First-principles data

When SiTe2 (phase not stated) is measured, the density is 4.39 g/cm³. Within r²SCAN+D4, rhombohedral SiTe$_{2}$ [R-3m, No. 166] is found to have a crystal density of 5.50 g/cm³, a ΔE vs. competing phases of 137 meV atom⁻¹ and a density of states at the Fermi level of 0.52 per eV per atom.
GaAl4P5 [Cmc21] (temperature: 300, grain: 20) was studied in HSE06, where its HSE06-BTE average κ$_{lat}$ at room temperature with no isotope scattering equals 41.27 W m⁻¹ K⁻¹, its four-phonon scattering rate normalized to the total rate for heat-carrying phonons at room temperature (BTE at the HSE06 level) equals 6.7 % and its phonon mean free path at 50% cumulative lattice thermal conductivity at room temperature (BTE, HSE06) equals 234.2 nm.
When MoN (phase not stated) is measured, the formation enthalpy is -17 kcal/mol. Within PBEsol, WC-type MoN [P-6m2] is found to have a ΔE$_{f}$ of -0.50 eV per atom.
Within r²SCAN, the (2 1 0) surface plane of B2 FeCo is found to have a surface energy per unit area of 2.92 J m⁻².
Within r²SCANh, Zn2SnS4 [I-4] is found to have a volume per atom of 22.4 Å³/atom.
orthorhombic Rb$_{3}$Ba$_{4}$AgHf$_{2}$Zr$_{2}$Nb$_{4}$O$_{24}$ [Cmm2, No. 35] was studied in r²SCAN, where its lattice contribution to the thermal conductivity at room temperature, maximized over direction (Boltzmann equation, r2SCAN functional) equals 3.01 W m⁻¹ K⁻¹.
Within r²SCAN, the (01-12) surface plane of rhombohedral PON [R32, No. 155] is found to have a surface energy per unit area of 1.19 J m⁻².
Within r²SCAN+U, orthorhombic Cu$_{2}$O$_{3}$ [Fdd2, No. 43] (temperature: 300, grain: 50) is found to have a c-axis lattice thermal conductivity at room temperature from the Boltzmann transport equation with r2SCAN+U of 18.09 W m⁻¹ K⁻¹ and a proportion of r2SCAN+U κ$_{lat}$ remaining with grain-boundary scattering in 50 nm grains at room temperature of 37 %.
Ta2B2As [R-3m] was studied in vdW-DF3-opt2, where its magnetization M equals 0.00 μ_B/atom.
monoclinic NaGaSi$_{7}$P$_{2}$ [P2$_{1}$/m, No. 11] was studied in HSE06, where its ΔE$_{f}$ equals -0.19 eV per atom.
trigonal LiCr(TeO$_{3}$)$_{2}$ [P3, No. 143] was studied in r²SCAN+U (remark: the magnetic order is undecided), where its magnetization M equals 0.10 μ_B/atom.
Within r²SCAN, the (1 1 1) surface plane of monoclinic Na$_{2}$MgZrS$_{4}$ [P2/m, No. 10] is found to have an ionization energy of 5.60 eV.
Within r²SCAN, the (1 1 0) surface plane of orthorhombic V$_{2}$C [Pbcn, No. 60] is found to have a surface energy per unit area of 3.34 J m⁻².
monoclinic Ga$_{2}$Se$_{5}$ [C2, No. 5] was studied in r²SCANh, where its volume per atom equals 27.0 Å³/atom.
Cd3Se2S [Cc] was studied in r²SCAN+rVV10, where its ΔE$_{f}$ equals -0.74 eV per atom.
rhombohedral Hg$_{2}$In$_{3}$ [R-3m, No. 166] was studied in r²SCAN, from the optical spectrum, where its intraband plasma frequency equals 8.88 eV.